[rev-vdW-DF2//r2SCAN+rVV10] pyridine adsorbed on Si(111), with one OH on each top Si atom, not dissociated, surface concentration 0.87E14 cm-2 (remark: not checked against measurements; an idealized termination): E_ads (negative for stable adsorption) = -0.67 eV
[B3LYP-D4/C-PCM] fifth transition state in the aqueous cleavage of the Si-N bond of Si(NH2)F2-N(SiH3)2 (a cluster model of silicon nitride) by F⁻ with NH4⁺, 3 further explicit waters, etchant at 1 mol/L, its parts already together, associative path; at this point: Si-N breaks: r(Si–N_leaving) = 2.693 Å, magnitude of the imaginary vibrational frequency = 79 cm-1
[DFT (r2SCAN)] amorphous indium gallium zinc oxide with an atomic ratio of In:Ga:Zn = 2:3:1, 12 non-hydroxyl O atoms (those within 4 Å of the defect) at interstitial H (charge +1; as a hydroxyl; nearest metals Ga at 2.4 Å, Ga at 2.5 Å, Ga at 3.2 Å, Ga at 3.2 Å and In at 3.5 Å) (remark: not checked against measurements; a learned potential made the glass; includes a lasting rearrangement of the glass; without the cell's charged background, about 0.2 eV higher per unit of positive charge): mean initial-state ΔE_B(O 1s) relative to the same atoms with no defect = 0.12 eV
[r2SCAN+rVV10] a free-standing (100) film of 12 cation layers cut from α-PbO2-type (Pbcn) GeO2, indexed on a 4.3 × 5.3 × 4.8 Å cell, bare (remark: not checked against measurements): cation layer 1 effective coordination number (layers numbered from the surface, mean of top and bottom) = 4.8, cation layer 2 effective coordination number (layers numbered from the surface, mean of top and bottom) = 5.9, cation layer 3 effective coordination number (layers numbered from the surface, mean of top and bottom) = 6.0, cation layer 4 effective coordination number (layers numbered from the surface, mean of top and bottom) = 6.0, cation layer 5 effective coordination number (layers numbered from the surface, mean of top and bottom) = 6.0, cation layer 6 effective coordination number (layers numbered from the surface, mean of top and bottom) = 6.0
[DFT (r2SCAN)] InGaZnO₄ in R3m, #160, cation-ordered R3m structure: QTAIM atomic charge of O surrounded by 3 Ga = -1.33 e, QTAIM atomic charge of Ga surrounded by 5 O = 1.95 e, net Bader charge of O on the site with 1 Ga and 3 In nearest neighbors = -1.30 e, QTAIM atomic charge of In surrounded by 6 O = 1.95 e, net Bader charge of O on the site with 1 Zn and 3 In nearest neighbors = -1.29 e, QTAIM atomic charge of Zn surrounded by 4 O = 1.30 e
[RPBE//rev-vdW-DF2] C₂H₄/Rh(100), cell cross-section 1.16 nm^2: mean adsorption energy (per adsorbate, negative for favorable adsorption) at a surface density of 6.0 nm⁻² = -0.18 eV, mean adsorption energy (per adsorbate, negative for favorable adsorption) at a surface density of 6.9 nm⁻² = 0.10 eV
[HSE06 on r2SCAN geometries] amorphous indium-zinc oxide (1:5 In:Zn), Zn atom (bonded to 4 O at 1.94 to 2.02 Å) (the higher in coupling of 2 such), pristine structure from quench run 4 (remark: such values missed their lab check; a learned potential made the glass; the sign means little, as η is near 1): electric quadrupole interaction constant C_Q(⁶⁷Zn) = 22.2 MHz
[DFT (r2SCAN)] amorphous In-Ga-Zn oxide (In:Ga:Zn = 1:1:2), Zn atom (neighbours O at 1.93, 1.94 and 2.18 Å; H at 1.61 Å; nearest metal Ga at 2.93 Å; 1.61 Å from the defect) at two interstitial H from a split H2 (charge 0; as one H on metal and a hydroxyl; the metals nearest to either H are Zn at 1.6 Å, Zn at 2.5 Å, In at 2.6 Å, In at 2.6 Å and In at 2.8 Å) (remark: not checked against measurements; a learned potential made the glass; with the core hole its sign may differ): ΔE_B(Zn 1s, initial state) with respect to the pristine-film Zn average = 0.06 eV, defect-induced initial-state shift in the Zn 1s binding energy of the same atom = -0.65 eV
[DFT (r2SCAN)] monoclinic HfO₂, La-on-Hf substitution complexed with a Nb-on-Hf substitution (LaHf–NbHf), charge 0, atom: O with 1 Nb at 1.95 Å and 2 Hf at 2.13 to 2.18 Å, 1.9 Å from the defect: QTAIM atomic charge of O in the ground state = -1.23 e, defect-induced change in the Bader charge on oxygen = 0.06 e
[binary-encounter-Bethe (BEB) theory on G0W0 levels//ωB97X-D3(BJ)] gaseous TiEt4, name: tetraethyltitanium (remark: not checked against measurements): electron-impact ionisation rate coefficient for Maxwellian electrons at kT = 2 eV = 9.8e-16 m³/s, electron-impact ionisation rate coefficient for Maxwellian electrons at kT = 3 eV = 7.2e-15 m³/s, electron-impact ionisation rate coefficient for Maxwellian electrons at kT = 5 eV = 4.4e-14 m³/s, electron-impact ionisation rate coefficient for Maxwellian electrons at kT = 10 eV = 2.2e-13 m³/s
[PBEsol on HSE06 geometries] monoclinic Ga₂O₃, Al-on-Ga substitution complexed with a Zn-on-Ga substitution (AlGa–ZnGa), charge +1, spin 1, on the Ga site with 4 O at a mean 1.84 Å and the Ga site with 6 O at a mean 2.00 Å, about C1 symmetry, nucleus: Ga with 4 O at 1.82 to 1.92 Å, 1.92 Å from the atom with the most spin: nuclear quadrupole coupling constant (NQCC) of gallium-69 = 24.9 MHz, atomic spin population (Voronoi partitioning) = -0.004 electrons
[HSE06-D3(BJ)//r2SCAN+rVV10 with a ωB97M-V cluster correction] tetragonal α-cristobalite SiO₂(101), 2.4 OSiMe3 nm⁻² plus 2.4 OH nm⁻², reaction O-H* + WF6 → O-WF5* + HF (first ligand exchange), slab area 1.63 nm² per cell (remark: not checked against measurements): energy change on reactant adsorption (adsorbed minus separated) = -0.36 eV, ΔE from infinitely separated reactants to infinitely separated products = 0.00 eV, energy of reaction with all products still adsorbed, relative to the isolated reactants = -0.42 eV, gaseous product desorption energy = 0.41 eV
[rev-vdW-DF2] hydroxylated α-Al2O3(0001), with 15.3 bridging OH per nm², band of the O-H stretch of weakly hydrogen-bonded OH bonded to two Al (the lower in wavenumber of 2 such; one mode per cell) at the reacting site before the step O-SiMe3* + AlMe3 → O-AlMe2* + SiMe4 (earlier: SiMe3(NMe2) binds at O-H and loses NMe2 as HNMe2), 1.4 nm² cell (remark: such values missed their lab check in r2SCAN+rVV10): harmonic normal-mode frequency = 3719 cm-1
[hybrid DFT (HSE06)] SiO₂ on Si₀.₇₅Ge₀.₂₅(001) pseudomorphic to Si, Ge atom (bonded to 4 Si at 2.39 to 2.54 Å; 2.3 Å from the defect's centre; 0.5 Å into the Si0.75Ge0.25 from the interface) at a Ge vacancy (charge -1; spin moment 1 μB; 2.1 Å into the Si0.75Ge0.25 from the interface) in a stack (remark: one small model of the interface; the alloy is an ordered stand-in): net charge on Ge from ground-state IAO population analysis = -0.31 e
[r2SCAN on r2SCAN+rVV10 geometries] Ge(100)-(2×1), with one H on each dimer atom, surface Ge atom (bonded to 3 Ge, and to Zr of the adsorbate; 0.3 Å above the adsorbate-free surface's top heavy atom) beside the adsorbed product of the step Ge-H* + ZrCp(NMe2)3 → Ge-Zr(C5H5)(NMe2)2* + HNMe2, coverage 0.78 per nm² (remark: the product may have lower forms): atoms-in-molecules (AIM) charge on Ge in the ground state = -0.28 e, Bader charge on Ge in the core-hole state, including the charge of the hole = -0.54 e
[LAK on r2SCAN geometries] amorphous indium gallium zinc oxide with an atomic ratio of In:Ga:Zn = 1:4:1, O atom (neighbours Ga at 1.86 Å (which has 4 O), Ga at 1.90 Å (4 O), Ga at 2.03 Å (5 O); 2.52 Å from the defect) at an O vacancy (charge +2; the missing O was bonded to 1 In and 2 Ga; nearest metals Ga at 2.6 Å, In at 2.6 Å, Ga at 2.8 Å, Ga at 3.0 Å and Ga at 3.2 Å) (remark: such values missed their lab check; a learned potential made the glass): C_Q(¹⁷O) = 5.27 MHz, quadrupole asymmetry parameter η = 0.45